Simulation summary

r²SCAN gives H_O in a-InZnO (In:Zn = 5:1) (charge +1, with H bonded to Zn at 1.73 Å, In at 2.13 Å, In at 2.28 Å, and 2.69 Å from the nearest O) (remark: a learned potential made the glass; this method's wavenumbers just missed their lab check) a highest harmonic wavenumber of H of 1218 cm-1 and a Bader charge of H of -0.50 e.

HSE06 on r²SCAN geometries predicts that an In atom (neighbours O at 2.06, 2.07, 2.09, 2.33 and 2.40 Å; nearest metal Ga at 3.06 Å; 2.02 Å from the defect) at an O vacancy (charge +1; the missing O was bonded to 1 In and 2 Ga; nearest metals Ga at 1.8 Å, Ga at 1.9 Å, In at 2.0 Å, Ga at 3.0 Å and Ga at 3.3 Å) in a-InGaO (In:Ga = 1:2) (remark: a learned potential made the glass; this form is never the stable one in HSE06) has a net s spin on the atom (in its PAW sphere) of 0.031 electrons, a net p spin on the atom (in its PAW sphere) of 0.017 electrons and a net d spin on the atom (in its PAW sphere) of 0.006 electrons.

HSE06 gives Ge_P substitutional impurity in free-standing 2D black phosphorus (phosphorene) (remark: depends on the cell's size; such values missed their lab check) a transition level above valence band (+1/0) of -0.26 eV, a transition level below conduction band (+1/0) of 1.86 eV and a transition level relative to the vacuum level (+1/0) of -5.72 eV.

LDA predicts that polar orthorhombic (Pca21) ZrO2 with Bi on 6.25% of the cation sites and compensating vacancies on 1.56% of the O sites (stress-free, one quasi-random Zr30Bi2O63 cell, uniform polarization reversal through the tetragonal structure) (remark: not checked against measurements) has a switching barrier of 44.0 meV per formula unit, an energy of the reversed state relative to the start, with the dopants left in place of 37.3 meV per formula unit and a spontaneous polarization (half the charge switched along c) of 48.4 μC/cm².

transition-state theory on HSE06-D3(BJ)//r²SCAN+rVV10 gives the reaction C3H9Si* + H2O → C3H10OSi + H* at a full inhibitor layer of (diethylamino)trimethylsilane (bound by SiMe3(NEt2) + H* → SiC3H9* + C4H11N; 2.5 per nm²) on a-HfO2 slab with 6.7 surface OH per nm² (1.19 nm² cell, gas at 10 Pa) (remark: r2SCAN+rVV10 missed its lab check on layers' densities and losses; one patch of a glass that a learned potential made; the loss may only thin the layer; with estimated vibrations) a log10 of the net rate per site in s⁻¹, ignoring competing reactions (150 °C) of -14.6, a log10 of the net rate per site in s⁻¹, ignoring competing reactions (250 °C) of -11.7, a log10 of the net rate per site in s⁻¹, ignoring competing reactions (350 °C) of -9.7 and a log10 of the net rate per site in s⁻¹, ignoring competing reactions (450 °C) of -8.3.

transition-state theory on r²SCAN+rVV10 predicts that the reaction O-H* + Ru(PhEt)(Et-chd) → O-Ru(Et-chd)(PhEt·H)* (Ru(PhEt)(Et-chd) = (1-ethyl-1,4-cyclohexadiene)(ethylbenzene)ruthenium) on Cu native-oxide surrogate, Cu2O(100) with 5.6 bridging OH per square nanometer (1.43 nm² cell, gas at 10 Pa) (remark: this method missed its lab check on sticking probabilities; a lower path may exist; crowded by its periodic images; with estimated vibrations) has a log10 of the prefactor of the reaction from the adsorbed state in s⁻¹ (250 °C) of 12.2 and a log10 of the rate constant of the reaction from the adsorbed state in s⁻¹ (250 °C) of -2.4.

PBEsol predicts that V on Al's site in Al3V in I4/mmm (the 2b Al site, D022 structure) (remark: it's magnetic in only some functionals) has a local magnetic moment of the V defect atom along the cell's of 0.00 μB.

r²SCAN+rVV10//rev-vdW-DF2 predicts that OOH adsorbed on Cu(111) (remark: the same calculation in rev-vdW-DF2 missed its lab check) has a formation energy (against H2O(g) and H2(g)) of 3.08 eV.

ωB97M-V//ωB97X-D3(BJ) gives the gas-phase dissociation GeH2(iBu)⁻ → GeH2⁻ + iBu (remark: not checked against measurements) a dissociation energy at 0 K of 2.50 eV.

r²SCAN ΔSCF on r²SCAN+rVV10 geometries predicts that a C atom (in CO; bonded to O, and to 2 Si and Ti of the surface) of reacted CoCp(CO)2 (split into C5H5Co (on Si and Ti), CO (on Ti) and CO (on Si and Ti)) on pristine (001) facet of C54-type TiSi2 (coverage 0.64 per nm²) (remark: its lab check passed, but had no case like this; the thin slab distorts; the surface is metastable, as it has a lower form; other products may be lower) has a core-level C 1s binding energy (from the Fermi level, calibrated to one measured line) of 283.80 eV.

PBEsol ΔSCF on HSE06 geometries predicts that an added Sn atom (bonded to 6 O at 2.03 to 2.12 Å; 6.6 Å into the amorphous In3GaZn2O8 from the interface) at Sn on In's site with added H (charge +2; 7.1 Å into the amorphous In3GaZn2O8 from the interface) in a stack of non-crystalline Al2O3 layer over a non-crystalline In3GaZn2O8 underlayer (remark: atoms' shifts narrowly missed their lab check; one small model of the interface) has a core-level Sn 3d5/2 binding energy (from the valence band maximum of amorphous In3GaZn2O8, calibrated to one measured line) of 485.38 eV.

LAK with a full core hole on r²SCAN geometries gives an O atom (of a hydroxyl; neighbours In at 2.23 Å (which has 6 O), In at 2.32 Å (6 O), In at 2.33 Å (6 O); H at 0.970 Å; 0.97 Å from the defect) at interstitial H (charge +1; as a hydroxyl; nearest metals In at 2.5 Å, In at 2.6 Å, In at 2.7 Å, In at 2.8 Å and In at 3.0 Å) in glassy In2O3 (1 eV broadening, energy scale calibrated to ZnO's measured peak) (remark: not checked against measurements; a learned potential made the glass) a peak cross-section of the O K-edge absorption (1st of 3 peaks) of 1.43 Mb, a peak cross-section of the O K-edge absorption (2nd of 3 peaks) of 0.93 Mb and a peak cross-section of the O K-edge absorption (3rd of 3 peaks) of 0.35 Mb.

LAK on r²SCAN geometries gives the O atom (of those within 4 Å) whose 1s level changes most at an O vacancy holding one H (charge -1; with two electrons trapped on metals) in amorphous mixed oxide of indium, gallium and zinc in the atomic proportions 3:1:1 (remark: such values missed their lab check; a learned potential made the glass; most sites may ionize in a larger cell; some sites include a lasting rearrangement of the glass; most sites are probably less stable than at charge +1) a size of the quadrupole coupling C_Q of ¹⁷O (mean over 9 sites) of 3.42 MHz, a size of the quadrupole coupling C_Q of ¹⁷O (lowest of 9 sites) of 1.84 MHz, a size of the quadrupole coupling C_Q of ¹⁷O (highest of 9 sites) of 5.04 MHz and a scatter (1σ) of the size of the quadrupole coupling C_Q of ¹⁷O (over 9 sites) of 1.07 MHz.

CCSD(T)//ωB97X-D3(BJ) gives the gas-phase dissociative electron attachment e⁻ + ZnMe(OEt) → Zn(OEt) + CH3⁻ (remark: not checked against measurements) a thermochemical threshold energy at 0 K of 3.24 eV.

LDA predicts that Pca2_1 HfO2:(La,Sc) with 6.25% La and 6.25% Sc on the cation sublattice and 3.12% charge-compensating V_O on the O sublattice (stress-free, one quasi-random Hf28La2Sc2O62 cell, single domain, axis 1 the long one and 3 along the polarization as counted from fluorite) (remark: not checked against measurements) has a piezoelectric constant d33 of -3.1 pm/V, a piezoelectric constant d31 of -0.3 pm/V, a piezoelectric constant d32 of -3.2 pm/V, a piezoelectric constant d15 of -1.0 pm/V, a piezoelectric constant d24 of 6.8 pm/V and a piezoelectric constant d33,f of a clamped film (along c) of -4.21 pm/V.

PBEsol (partly with r²SCAN force constants) + T-matrix gives Er on C's site in C in Fd-3m (charge -1) (remark: not checked against measurements; from a small supercell, whose images affect the defect strongly) a resonant phonon-scattering frequency of 2.7 THz.